Within TASK, C substituting for O near the a-Al<sub>2</sub>O<sub>3</sub>/a-In<sub>3</sub>GaZn<sub>2</sub>O<sub>8</sub> interface (in the amorphous In<sub>3</sub>GaZn<sub>2</sub>O<sub>8</sub>, 5.3 Å away from interface 1) (remark: one site in one model; one charge is only metastable; the glass itself may hold the carrier; includes a wider rearrangement of the stack; the same calculation in HSE06 missed its lab check) is found to have a (+5/+4) charge transition level above the VBM of amorphous In<sub>3</sub>GaZn<sub>2</sub>O<sub>8</sub> of -0.16 eV.